Simulation summary

Calculations on a Zn atom (neighbours O at 1.86, 1.87 and 1.92 Å; nearest metal Zn at 2.96 Å; 2.77 Å from the defect) at interstitial H (charge +1; as a hydroxyl; nearest metals Zn at 2.4 Å, Ga at 2.5 Å, Zn at 2.6 Å, Zn at 2.8 Å and Zn at 2.9 Å) in amorphous 1:3:6 indium-gallium-zinc oxide with LAK on r²SCAN geometries (remark: such values missed their lab check; a learned potential made the glass) yield a C_Q (e²qQ/h) of ⁶⁷Zn of 53.9 MHz and a quadrupolar asymmetry parameter ηQ of 0.27.

Calculations on a Zn atom (bonded to 5 O at 2.00 to 2.17 Å) in a-In-Zn-O (cation ratio In:Zn = 1:3) (defect-free, melt-quenched sample 1) with r2SCAN (remark: such values missed their lab check; a learned potential made the glass) yield a C_Q (e²qQ/h) of ⁶⁷Zn of 16.8 MHz and a quadrupolar asymmetry parameter ηQ of 0.70.

Calculations on a Zn atom (bonded to 4 O at 1.90 to 2.01 Å) in amorphous 10:1:1 indium-gallium-zinc oxide (defect-free, melt-quenched sample 1) with LAK on r²SCAN geometries (remark: such values missed their lab check; a learned potential made the glass; the sign means little, as η is near 1) yield a C_Q (e²qQ/h) of ⁶⁷Zn of 18.2 MHz.

With HSE06 on r²SCAN geometries, we obtain for a Zn atom (bonded to 5 O; 2.38 Å from the defect) at interstitial H (charge +1; as a hydroxyl; nearest metals Zn at 2.4 Å, In at 2.5 Å, Zn at 2.5 Å, In at 2.6 Å and In at 2.6 Å) in amorphous 4:2:3 indium-gallium-zinc oxide (remark: such values missed their lab check; a learned potential made the glass) a C_Q (e²qQ/h) of ⁶⁷Zn of -20.1 MHz.

Calculations on a Zn atom (bonded to 4 O; 2.50 Å from the defect) at interstitial H (charge +1; as a hydroxyl; nearest metals Zn at 2.5 Å, Zn at 2.5 Å, Zn at 2.6 Å, Zn at 2.7 Å and Ga at 3.2 Å) in amorphous In-Ga-Zn oxide (In:Ga:Zn = 1:1:4) with r2SCAN (remark: such values missed their lab check; a learned potential made the glass) yield a C_Q (e²qQ/h) of ⁶⁷Zn of -15.6 MHz and a quadrupolar asymmetry parameter ηQ of 0.64.

Calculations on a Zn atom (bonded to 4 O at 1.90 to 2.00 Å) in amorphous 1:2:1 indium-gallium-zinc oxide (defect-free, melt-quenched sample 2) with HSE06 on r²SCAN geometries (remark: such values missed their lab check; a learned potential made the glass) yield a C_Q (e²qQ/h) of ⁶⁷Zn of -20.2 MHz.

Calculations on a Zn atom (bonded to 4 O; 3.13 Å from the defect) at an O vacancy holding one H (charge +1; as H on metal; the missing O was bonded to 4 Zn; nearest metals Zn at 1.9 Å, Zn at 2.0 Å, Zn at 2.0 Å, Zn at 2.8 Å and Zn at 3.1 Å) in a-In-Zn-O (cation ratio In:Zn = 1:5) with r2SCAN (remark: such values missed their lab check; a learned potential made the glass) yield a C_Q (e²qQ/h) of ⁶⁷Zn of 12.4 MHz and a quadrupolar asymmetry parameter ηQ of 0.59.

Calculations on a Zn atom (bonded to 4 O; 3.34 Å from the defect) at an O vacancy holding one H (charge +1; as H on metal; the missing O was bonded to 4 In; nearest metals In at 2.1 Å, In at 2.2 Å, In at 2.2 Å, In at 2.4 Å and Zn at 3.5 Å) in a-In-Zn-O (cation ratio In:Zn = 1:1) with LAK on r²SCAN geometries (remark: such values missed their lab check; a learned potential made the glass) yield a C_Q (e²qQ/h) of ⁶⁷Zn of 24.8 MHz.